First-principles data

With r2SCAN meta-GGA, we obtain for cubic Rh3Mg2Si (space group P4132) a magnetic moment of 0.0 μB/atom.
Calculations on triclinic Zr3Tm4O12 (space group P-1) with r2SCAN meta-GGA (remark: 4f moments left out) yield a magnetic moment of 0.0 μB/atom.
Calculations on monoclinic PdCu7Sb8F48 (space group C2/m) with r2SCAN meta-GGA (remark: the magnetic order is undecided) yield a magnetic moment of 0.0 μB/atom.
With r2SCAN meta-GGA, we obtain for K2Ta4O11 (space group R-3c) a magnetic moment of 0.0 μB/atom.
Calculations on tetragonal V2Nb5 (space group I4/mmm) with r2SCAN meta-GGA yield a magnetic moment of 0.0 μB/atom.
Calculations on Pb15TaTe24 (space group P1) with r²SCAN+rVV10 (remark: the magnetic order is undecided) yield a magnetic moment of 0.0 μB/atom.
Calculations on rhombohedral AlBiO3 with HSE06+D3 yield a magnetic moment of 0.0 μB/atom.
With r2SCAN meta-GGA, we obtain for monoclinic B2C18O4F12 (space group C2/c) a magnetic moment of 0.0 μB/atom.
With r2SCAN meta-GGA, we obtain for tetragonal InMn4Ti5 (space group P4/mmm) (remark: the magnetic order is undecided) a magnetic moment of 0.2 μB/atom.
Calculations on tetragonal BiAu3Ca4 (space group I4/mmm) with r²SCAN+rVV10 yield a magnetic moment of 0.0 μB/atom.
Calculations on triclinic ordered Bi3In5Te0.25Se11.75 (space group P1) with HSEsol yield a magnetic moment of 0.0 μB/atom.
With r2SCAN meta-GGA, we obtain for tetragonal CrMo4 (space group I4/m) a magnetic moment of 0.0 μB/atom.